Simulation summary

[r2SCAN+rVV10] EtI adsorbed on bare W(110), coverage 0.88 per nm², intact (remark: at best metastable, as a reacted form is lower in r2SCAN+rVV10): shortest I-W bond length between adsorbate and surface = 2.81 Å, largest change in I-C bond length on adsorption = 0.095 Å, largest change in C-C bond length on adsorption = -0.010 Å, largest change in C-H bond length on adsorption = 0.008 Å